crystal & space group & case & functional & remark & result \\
\hline
monoclinic ReWS₂Te₂ & No. 8 & P = 6 GPa & BEEF-vdW & - & volume 20.2 Å³/atom \\
Mn2GeBr6 & P-31m & P-31m order with 67% unlike pairs & HLE16 & - & largest spin moment on one atom 4.637 μB \\
tetragonal Mg₄Ca₃Sr & No. 123 & - & HSE06 & - & volume 33.1 Å³/atom \\
monoclinic CoScNa₂O₄ & No. 10 & - & SCAN+rVV10 & - & energy of formation -2.44 eV/atom \\
monoclinic Ga₅InP₂As₄ & No. 6 & -1.2% biaxial strain parallel to (001) & HSE06 & - & lattice constant a 6.878 Å; lattice constant b 3.964 Å; lattice constant c 9.904 Å; density 5.074 g/cm³; mean distance to the nearest neighbour 2.413 Å; shortest distance from P to its first shell of neighbours 2.373 Å \\
tetragonal Co₂Ru₃ & No. 139 & +1.2% strain applied along the [001] axis & HSEsol & doubtful & net moment 1.18 μB/atom \\
cubic NaK₂NF₆ & No. 225 & - & PBEsol & - & volume 12.8 Å³/atom \\
orthorhombic Pd₂RhY₂LaSi₃ & No. 38 & - & mBEEF & - & energy of formation -0.93 eV/atom \\
orthorhombic Al₄GaSbAs₄ & No. 44 & - & PBEsol & - & mean electron mass 0.33 m_e \\
InSiTe₃ & - & ultrathin sheet & HSE06 & - & electron affinity 4.22 eV \\
monoclinic CBr4 & C2/c & at 2 GPa & rVV10 & - & lowest optical phonon at the zone centre (negative if imaginary) 18.99 cm⁻¹ \\
trigonal Zn₅CdSSe₅ & No. 156 & [112̄0] axis strained by -2.4%, remaining dimensions unchanged & HSE06 & - & mean distance to the nearest neighbour 2.436 Å; shortest distance from Se to its first shell of neighbours 2.451 Å; longest distance from Se to its first shell of neighbours 2.638 Å \\